Computed values

Task: estimate the SevenNet-0 (machine-learned potential) result for Tl2NbBr2I4 (space group I4/mmm, no. 139) (remark: doubtful: it relaxed to a cell whose proportions differ from the given one's by over 8%).
Answer: enthalpy of formation -0.82 eV/atom

Q: What does DFT (LDA) give for Ti6CoAg (space group I4/mmm, no. 139) (remark: doubtful: it includes the strain energy of another functional's geometry)?
A: The enthalpy of formation is -0.05 eV/atom.

Task: estimate the DFT-PBEsol result for GaSb3P3As (space group Pm, no. 6).
Answer: enthalpy of formation 0.03 eV/atom

Task: estimate the BEEF-vdW result for ordered In0.25Ga0.75As0.75Sb0.25 (space group P3m1, no. 156).
Answer: enthalpy of formation -0.23 eV/atom

Q: What does DFT-PBEsol give for ordered Mg2Ga0.5In2.5 (space group P4/mmm, no. 123)?
A: The enthalpy of formation is -0.09 eV/atom.

Q: What does AM05 give for CsCl-type CoFe (remark: doubtful: it includes the strain energy of another functional's geometry)?
A: The enthalpy of formation is -0.02 eV/atom.

Task: estimate the DFT-PBEsol result for WCu7 (space group I4/mmm, no. 139).
Answer: enthalpy of formation 0.23 eV/atom

Q: What does DFT-HSE06 give for HfZrN2O (space group I4mm, no. 107)?
A: The enthalpy of formation is -2.37 eV/atom.